Simulation summary

compound  symmetry  theory  remark  enthalpy of mixing ΔH_mix from the I4/mmm end members BaAg2Zn2 and BaPd2Zn2 [meV per atom]
Ag1 Ba1 Pd1 Zn2  F222, #22  DFT-PBEsol  doubtful: a label or description may not fit the structure that was computed  16.43